Crystal & Symmetry & Case & Theory & Remark & Result & measured \\
\hline
strontium copper chromium arsenide (SrCuCrAs2) & I-4m2, No. 119 & (100) face, 4.0 Å slab & r2SCAN meta-GGA & - & surface energy γ 0.74 J/m^2 & - \\
rhombohedral BiFeO3 & R3c & - & vdW-DF-cx & - & largest local spin magnetic moment μ_spin 3.594 Bohr magnetons & ordered moment = 3.75 μB (R3c, for Fe) \\
lithium barium zirconium sulfide (Li2Ba2ZrS5) & C2/m, No. 12 & - & r²SCAN+rVV10 & - & atomic volume 23.1 Å3/atom & - \\
Pd-Au-In compound PdAuIn4 & P4/mmm, No. 123 & - & HSE06 hybrid DFT & doubtful: it includes the strain energy of another functional's geometry & ΔEf -0.41 eV per atom & - \\